DFT results

Compound, Symmetry, Method, Result
CuC₈H₁₆S₄I, "I4, no. 79", r2SCAN+rVV10, heat of formation -0.1 eV per atom
In₂Pt₉Mg, "P4/mmm, no. 123", DFT (r2SCAN), DOS at the Fermi level (SOC included) 0.77 per eV per atom
MgBi₄O₈, "P1, no. 1", hybrid DFT (HSE06), computed bandgap energy 2.1 eV
Pu₃NdNa₄S₈, "R-3m, no. 166", DFT (r2SCAN), cell volume per atom 24 Å³ per atom
CrMgSi₄O₁₀, "P4/ncc, no. 130", r2SCAN+U, Bader volume averaged over Mg sites 5.2 Å³; Bader volume averaged over Cr sites 14.6 Å³; Bader volume averaged over Si sites 2.7 Å³; Bader volume averaged over O sites 16.2 Å³
Y3Au4Al4, Immm, DFT (r2SCAN), DOS at the Fermi level (SOC included) 0.51 per eV per atom
Sn₂Cd₂RbCs₃, "Pm, no. 6", DFT (r2SCAN), effective mass of holes in a direction inclined at 5° to [10−1] 1.2 m₀; effective mass of holes in a direction inclined at 3° to [101] 2.9 m₀; effective mass of holes in the b direction 2.9 m₀
IrLaSi, "P2₁3, no. 198", DFT (r2SCAN), real part ε_1 of the complex permittivity for 633 nm light 1.7; imaginary part of the relative permittivity at 633 nm 19
OsK₂O₂Br₄, "I4/mmm, no. 139", r2SCAN+rVV10, heat of formation -1.2 eV per atom
ErKTe₂, "R-3m, no. 166", r2SCAN+rVV10, bulk modulus B_0 33 GPa
V₂NiBiO₈, "P-3m1, no. 164", r2SCAN+U shifted to the HSE06 gap, refractive index in the long-wavelength limit 2.30; electronic dielectric constant 5.27; n(589 nm) 2.63; Δn (long-wavelength limit) 0.148; birefringence at a wavelength of 589 nm 0.123; direct absorption onset at α = 1 μm⁻¹ 2.12 eV
Zn₄CuSr₂Ge₃, "P-4m2, no. 115", DFT (r2SCAN), unscreened free-carrier plasma energy ħω_p 4.14 eV; unscreened plasma energy (minimum over polarisation directions) 2.98 eV; ħω of the lowest plasmon 12.99 eV; solar absorptance α_s (opaque) 47 %; luminous transmittance of a 10 nm thick film 23 %; hyperbolic window width 0.00 eV
Ga₂Au₄ScY, "R-3m, no. 166", DFT (r2SCAN), intensity reflection coefficient at 450 nm 50 %; intensity reflection coefficient at 550 nm 62 %; intensity reflection coefficient at 633 nm 72 %; intensity reflection coefficient at 650 nm 73 %
SrZn2Sb2, Amm2, r2SCAN+rVV10, density of states at the Fermi level 0.081 per eV per atom
GaRh₂Sc₂, "Immm, no. 71", DFT (r2SCAN), Bader volume averaged over Sc sites 11.2 Å³; Bader volume averaged over Rh sites 23.9 Å³; Bader volume averaged over Ga sites 17.0 Å³
Rh₂NdGe₂, "I4/mmm, no. 139", DFT (r2SCAN), heat of formation -1.0 eV per atom
Bi₂Pt₇PdAs₂, "I4/mmm, no. 139", DFT (r2SCAN), nearest-neighbour Pt–As distance 2.42 Å; nearest-neighbour Pd–Pt distance 2.79 Å; nearest-neighbour Pt–Bi distance 2.80 Å
AgCs₂P₂O₇, "Cc, no. 9", DFT (r2SCAN), principal component of the electric field gradient at the silver site 2.54 ×10²¹ V/m²; (V_xx − V_yy)/V_zz at the Ag site 0.57
CrTmCl₆, "C2, no. 5", r2SCAN+U+rVV10, net magnetic moment excluding 4f moments 3 μB per formula unit; magnetization μ₀M without 4f moments 0.17 T
Na₅AsS₄Cl₂, "Amm2, no. 38", r2SCAN+rVV10, effective mass of electrons 1.50 m₀
In₄SrBa, "P-6m2, no. 187", DFT (r2SCAN), 400–700 nm absorption cross section per volume of a sphere in water in the small-particle limit 16 μm²/μm³; 700–1350 nm absorption cross section per volume of a sphere in water in the small-particle limit 1.9 μm²/μm³
Mo₂W₄NbTa, "P-4m2, no. 115", DFT (r2SCAN), unscreened free-carrier plasma energy ħω_p 6.84 eV; ħω of the lowest plasmon 10.66 eV; −ε_1/ε_2 at 633 nm 0.18; solar absorptance α_s (opaque) 36 %; luminous transmittance of a 10 nm thick film 20 %; hyperbolic window width 0.00 eV
Zn₄CuLa₅, "P4/mmm, no. 123", DFT (r2SCAN), Bader volume averaged over La sites 25.4 Å³; Bader volume averaged over Cu sites 25.5 Å³; Bader volume averaged over Zn sites 26.8 Å³
Sc₂CeCs₂Se₆, "C2/m, no. 12", r2SCAN+rVV10, bulk modulus B_0 34 GPa